hexagonal La2O3 in P-3m1 (partner: Al(001)) was studied in r2SCAN meta-GGA, where its work of adhesion to Al(001) by r2SCAN equals 0.81 J/m², its wetting ratio with Al(001) by r2SCAN equals 0.38 and its energy of the interface with Al(001) by r2SCAN equals 1.07 J/m².